Crystal	System	Theory	Cu 2p3/2 core-level binding energy relative to EF (calibrated against one experimental peak) [eV]	Cu 2p3/2 BE shift from the substrate signal [eV]	Cu 2p3/2 core-level shift excluding final-state screening, relative to the same line of the substrate [eV]	Core-hole screening contribution to the Cu 2p3/2 BE shift relative to the substrate signal [eV]
Cu(111) (clean surface)	surface Cu atom (bonded to 9 Cu, and to C of the adsorbate; level with the adsorbate-free surface's top heavy atom) beside intact adsorbed HCHO, coverage 1.14 per nm²	r²SCAN ΔSCF on r²SCAN+rVV10 geometries	932.95	0.15	0.33	-0.18